First-principles data

[r²SCAN+rVV10] TaNi2Te3 (space group P2_1/m, No. 11): exfoliation energy per unit area = 22.8 meV Å⁻², exfoliation energy E_exf (dispersion term omitted) = 5.2 meV Å⁻²
[HSE06 hybrid DFT] SrSnSiO5 (space group C2/c) (remark: without LO-TO splitting): highest-frequency Γ mode without LO–TO splitting = 949 1/cm
[r²SCAN+rVV10] LiLa2AgTe4 (space group P-4, No. 81), neutral Te vacancy, in the tellurium-rich limit: formation enthalpy = 3.3 eV
[r²SCAN+rVV10] ScSbO4 (space group I4_1/a, No. 88): electron density-of-states effective mass = 0.49 m_0, valence-band DOS effective mass = 1.78 m_0, smallest vertical gap to the next band up among states near the conduction band edge = 0.95 eV, m*e along the lightest axis = 0.44 m_0, m*e along the heaviest axis = 0.54 m_0, abs(Ec↑ − Ec↓) = 0.00 eV
[r2SCAN meta-GGA] Cu6PtO8(010) surface (space group Pmmm, No. 47): γ_surf = 0.7 J/m²
[r2SCAN meta-GGA] Nb2BC (space group Cmcm, No. 63): theoretical energy band gap = 0.0 eV
[r2SCAN meta-GGA] NaZr6C2 (space group R-3m, No. 166) (remark: the magnetic order is undecided): total magnetic moment per atom = 0.0 μ_B/atom
[r2SCAN meta-GGA] K2PaSbO6 (space group Fm-3m, No. 225), neutral O vacancy, in the oxygen-rich limit: formation enthalpy = 4.2 eV
[PET-MAD] Lu2(CN2)3 (space group C2/m, No. 12), temperature: 1600: thermal expansion anisotropy (α_max − α_min along the cell axes) from 300 K to 1600 K in MD with a universal potential = 11.4 ppm/°C
[HSE06 hybrid DFT] Al4Ge3O12 (space group P2_12_12, No. 18), carriers: electrons: min[E_CB2(k) − E_CB1(k)] for k near the CBM (HSE06, up to 5 eV) = 1.76 eV
[r2SCAN meta-GGA] Ti2Pd5(110) surface (space group C2/c, No. 15): E_vac − EF = 4.4 eV
[r²SCANh] TlLa8Ga15O36 (space group Pm, No. 6): total magnetic moment per atom = 0.0 μ_B/atom
[r2SCAN meta-GGA] CaMgAl2Si2N6 (space group P2_1, No. 4): theoretical minimum vertical gap between the valence and conduction bands = 4.53 eV
[r2SCAN meta-GGA] HfWC2(10-14) surface (space group R-3m, No. 166): E_vac − EF = 3.5 eV
[r2SCAN meta-GGA] BaZn2O3 (space group Immm, No. 71): elongation of the Wulff shape = 1.04, flatness of the equilibrium crystal habit = 1.21, Wulff area fraction of the main facet family = 22 %, average surface energy of the equilibrium crystal shape = 0.91 J/m², formation energy of a 5-nanometer particle = -1.936 eV per atom, equilibrium morphology sphericity = 0.96
[r2SCAN meta-GGA] BeIn2SiO6 (space group C2, No. 5): formation energy per atom = -2.4 eV per atom